DFT results

K2NaFeBr6 [Fm-3m, no. 225] by hybrid DFT (HSE06) (remark: not the ground state; doubtful: the result may have an error that comes from the set-up or the analysis) -> conduction-band effective mass 0.79 m0
CsO2Cl [Cmcm, no. 63], +3% biaxial strain parallel to (100) by DFT (r2SCAN) -> conduction-band effective mass 0.84 m0